{"formula": "the aqueous cleavage of the Ga-O bond of Ga(OH)2(H2O)-OSi(OH)3 (a cluster model of a silicate of Ga) by HF with H3O⁺", "case": "3 further explicit waters, etchant at 1 mol/L, its parts already together, a path on which the metal first binds the new group", "xc": "LC-ωPBE-D3(BJ)/SMD//B3LYP-D4", "remark": "this method missed its lab check; includes the metal's uptake of water; the metal may hold too few waters; forms with a further bridge, which can be much lower, were left out", "Gibbs energy of the reactant complex relative to the separated reactants (25 °C) [kJ/mol]": -39.2, "Gibbs energy of the first intermediate relative to the separated reactants (with the bond whole and a new group other than water on the metal, 25 °C) [kJ/mol]": -60.8, "Gibbs energy of the second transition state relative to the separated reactants (H transfer, 25 °C) [kJ/mol]": -29.7, "Gibbs energy of the second intermediate relative to the separated reactants (with the bond whole and a new group other than water on the metal, 25 °C) [kJ/mol]": -37.4}